First-principles data

DFT (r2SCAN) predicts that diffusion of interstitial B in cubic titanium(III) nitride in Fm-3m (highest saddle point along the three-dimensional migration path, B with 2 N in its first coordination shell) has a d_min(B-N) of 1.40 Å, a B offset from the nearest ideal N position of 1.50 Å and a jump length of B of 1.68 Å.